We ran r2SCAN+rVV10 on the reaction O-H* + HfI4 → O-HfI3* + HI at a full inhibitor layer of bis(dimethylamino)dimethylsilane (bound by SiMe2(NMe2)2 + H* → SiC4H12N* + C2H7N; 1.7 per nm²) on amorphous HfO2 with 6.7 OH per nm² (1.19 nm² cell) (remark: an unconfirmed saddle; one patch of a glass that a learned potential made; other bonds change too) and found that its H–I distance between the reacting atoms in the transition state is 1.77 Å, its Hf–O distance between the reacting atoms in the transition state is 2.11 Å, its O–H distance between the reacting atoms in the transition state is 1.56 Å and its Hf–I distance between the reacting atoms in the transition state is 3.71 Å.